formula; system; theory; remark; ΔE of reaction with adsorbates at infinite separation [eV]
reaction Ir(C2H4)2(Cp)* → Ir(C2H4)(Cp)* + C2H4* on Ir(211) precovered with 4.4 CO per nm²; 1.82 nm² surface supercell; r2SCAN+rVV10//rev-vdW-DF2; "this method puts whole depositions too far uphill; an adsorbate's ring lies on the surface, and has nearly left its metal"; -1.21
the reaction Rh(hfac)(CO)2* + O* → Rh(CO)2* + CF3C(O)2CHC(CF3)O* on Rh(100); hfac: hexafluoroacetylacetonate; r2SCAN+rVV10//rev-vdW-DF2; this method puts whole depositions too far uphill; 0.89
the reaction Al(CH3)* + H* → Al* + CH4* on Al/Ru-terminated RuAl(110); -; RPBE//rev-vdW-DF2; this method puts whole depositions too far uphill; 0.62
dissociation of adsorbed AlHI into AlH* and I* on Al-terminated NiAl(100); -; r2SCAN+rVV10//rev-vdW-DF2; this method puts whole depositions too far uphill; -0.50
elementary step AlHI2* → AlHI* + I* on D0₂₃-type ZrAl3(110) with Al termination; -; rev-vdW-DF2; this method puts whole depositions too far uphill; 0.12